Calculated properties

We ran HSE06 hybrid DFT on the (100) surface plane of YbGa2Al2 (I4/mmm) (4.1 Å thick layer) and found that its vacuum work function is 4.13 eV. We ran r2SCAN meta-GGA on the (10-10) surface plane of RhIn2 (P-62m) (12.8 Å thick layer) and found that its vacuum work function is 4.14 eV. When the (101) surface plane of Nb2Si (I4/mcm) (5.9 Å thick layer) is calculated with r2SCAN+SOC, the vacuum work function is 3.80 eV. When the (001) surface of SrMgZn (P4/nmm) (8.0 Å film) is calculated with N12, the vacuum work function is 2.06 eV. When the (10-10) surface plane of Zr3RhNi2Ga3 (P-62m) (12.0 Å thick layer) is calculated with HISS, the vacuum work function is 4.02 eV. When the (110) surface plane of Y3AgZn2 (P4/mmm) (10.0 Å thick layer) is calculated with rMS-RPBEl, the vacuum work function is 3.27 eV. We ran HSE06 hybrid DFT on I substituting for S (site 1 of 2) in a sheet of Pt3TeS4Se (1 in 16) (remark: doubtful) and found that its vacuum work function is 4.20 eV. When the (010) surface plane of Mo2C (Pnnm) (5.2 Å thick layer) is calculated with HISS+SOC, the vacuum work function is 3.58 eV. When Mo2C (phase not stated) is measured, the work function is 4.74 eV. We ran DFT-LDA on the (101) surface plane of Ti4CoSn (P4/mcc) (6.0 Å thick layer) and found that its vacuum work function is 4.17 eV. We ran HSE06 hybrid DFT on a (110) film of IrIn2 (about 9 Å thick, with Zn for the outermost In) and found that its vacuum work function is 4.41 eV. We ran GGA-PBEsol on the (001) surface plane of lacunar spinel V4GeSe8 (F-43m) (5.0 Å thick layer) and found that its vacuum work function is 4.76 eV. We ran r2SCAN meta-GGA on the (11-20) surface plane of MgHfAs2 (R-3m) (9.5 Å thick layer) and found that its vacuum work function is 4.48 eV.